According to rev-vdW-DF2, a Nb substitutional on Ta (Nb_Ta) in 2Ha-TaSe2 (1 out of 8) (remark: doubtful: the cells may differ in a second way, such as a distortion that only some of them made, so their differences needn't come from the stated change) has a density of states within about 0.4 eV of the Fermi level of 0.655 states/eV per atom.
According to PBEsol, Cr1 Ta3 (P4/mmm) has a density of states within about 0.2 eV of the Fermi level of 1.208 states/eV per atom and a mean Fermi velocity of 4.416 10⁵ m/s.
At the PBEsol level, C substituting for O in NbO (Pm-3m) (1 in 12) shows a density of states within about 0.4 eV of the Fermi level of 0.327 states/eV per atom.
At the HISS level, a Ga substitutional on C (Ga_C) (site 1 of 2) in C4 K3 N4 O2 Re1 (P-1) (1 out of 8) shows a calculated widest gap near the Fermi level of 3.140 eV, a calculated gap between filled and empty levels of 3.140 eV, a net spin moment of the cell of 1 μB and a largest spin moment on one atom of 0.648 μB.
At the HISS level, a Ca substitutional on Cu (Ca_Cu) in L12 AuCu3 (1 out of 24) shows a density of states within about 0.4 eV of the Fermi level of 0.235 states/eV per atom.
According to r2SCAN, the (110) face of Ni2 Sc1 Zn1 (P4/mmm) (8.8 Å thick film) has a work function of 4.0 eV.
At the PBEsol level, the (11-20) surface of KAsF6 (R-3m) (7.5 Å film) shows an electron affinity of 4.0 eV.
At the r2SCAN+D3(BJ) level, an As substitutional on O (As_O) (site 2 of 3) in Ca3 Mg1 O4 (Pmmm) (1 out of 16) shows a net spin moment of the cell of 1 μB and a largest spin moment on one atom of 0.468 μB.